Computed values

Calculations on CuLuSi (11-20) (P6<sub>3</sub>/mmc) (film thickness 6.1 Å) with r²SCAN yield a DOS within ~0.2 eV of E<sub>F</sub> of 0.776 states/eV per atom.
With WC, we obtain for rhenium replacing tantalum in D022 Al<sub>3</sub>Ta (1 of 9 replaced) (remark: doubtful: it includes the strain energy of another functional's geometry) a substitutional energy of 0.81 eV.
Calculations on In<sub>3</sub>Mg<sub>8</sub> (C2/m) with PBEsol yield a volume per atom of 22.2 A^3/atom.
Calculations on the (110) surface of Mg2RhAu (P4/mmm) (13.7 Å film) with HSE06 yield an E<sub>vac</sub> − E<sub>F</sub> of 4.36 eV.
With HSE12, we obtain for AlNi<sub>5</sub>Pt<sub>6</sub> (C2/m) a theoretical band gap of 0.00 eV.
Calculations on GaBa<sub>4</sub> (001) (I4/m) (film thickness 12.5 Å) with r²SCAN yield a surface energy of 0.52 J/m^2.
Calculations on Ni<sub>3</sub>CoFe (001) (Cmcm) (film thickness 3.5 Å) with HSE06 (remark: doubtful: the cells may be in different spin or electronic states, so their differences needn't come from the stated change) yield a net magnetization of 1.60 Bohr magnetons per atom.
With PBEsol, we obtain for InPO<sub>4</sub> (100) (I-4) (film thickness 7.8 Å) a ⟨d<sub>NN</sub>⟩ of 1.630 Å, a film thickness measured between the outermost atomic centers of 5.588 Å and a shortest interatomic distance of 1.532 Å.
Calculations on Po (311) (Pm-3m) (film thickness 7.0 Å) with LDA yield a DOS within ~0.2 eV of E<sub>F</sub> of 0.737 states/eV per atom.
With rev-vdW-DF2, we obtain for nitrogen replacing carbon in InNi<sub>3</sub>C (R-3m) (1 of 7 replaced) (remark: doubtful: it includes the strain energy of another functional's geometry) a substitutional energy of -0.54 eV.
Calculations on ordered HgSe<sub>0.5</sub>Te<sub>0.5</sub> (P-4m2) with PET-MAD-S 1.6+D3(BJ) (machine-learned potential) yield a volume per atom of 32.0 A^3/atom.
With SG4, we obtain for AlMgCa (10-10) (P-62m) (film thickness 20.3 Å) (remark: doubtful: it includes the strain energy of another functional's geometry) a surface energy of 1.01 J/m^2.